Simulation summary

[DFT-LDA] niobium platinum sulfide (NbPt3S8) (space group P-3m1, no. 164) (remark: doubtful: it relaxed to a cell whose proportions differ from the given one's by over 8%; without LO-TO splitting): highest-frequency Γ mode without LO–TO splitting = 352 1/cm
[DFT (PBEsol)] SrTiF6 (space group Fm-3m): static k value = 5.8
[PET-OMat-S (machine-learned potential)] ZrWFe2 intermetallic (space group P4/mmm, no. 123): C44 = 50.09 GPa, polycrystalline Poisson's ratio ν (Hill average) = 0.385, longitudinal wave speed cL in a polycrystal = 4.835 km s⁻¹, transverse acoustic velocity vT in polycrystalline form = 2.090 km s⁻¹, θD from elastic constants = 286.6 K
[PET-MAD-S 1.6 (machine-learned potential)] MgPdInSn (space group P3m1): lowest ω_opt(Γ) (< 0 if imaginary) = 71.82 1/cm
[DFT (PBEsol)] C3 In2 N6 (space group C2/m, no. 12): calculated band gap Eg = 1.07 eV
[OFR2] NiAs-type ScTe (space group P63/mmc), -1% biaxial strain in the (11-20) plane (remark: doubtful): mean Fermi velocity ⟨vF⟩ = 3.024 10⁵ m/s
[r2SCAN meta-GGA] LaYO3 (space group P3m1), -2.25% biaxial strain in the (0001) plane: elastic strain energy = 13.51 meV atom⁻¹, average in-plane stress (σxx + σyy)/2 (tensile > 0) = -6.424 GPa
[vdW-DF3-opt2] Se1 Te2 Zr3 (space group R32, no. 155) (remark: without LO-TO splitting): highest-frequency Γ mode without LO–TO splitting = 232 1/cm
[r2SCAN meta-GGA] CoSnF6 (space group R-3): ΔEf = -2.56 eV/atom
[HSE06+D3(BJ)] tin niobium telluride (Sn2NbTe2) (space group I4/mmm, no. 139): lowest ω_opt(Γ) (< 0 if imaginary) = 71.38 1/cm
[DFT (PBEsol)] La2PtPd (space group Fm-3m): bulk modulus K = 88 GPa
[DFT (PBEsol)] FeAu intermetallic (space group P4/nmm, no. 129): volume = 14.3 Å³/atom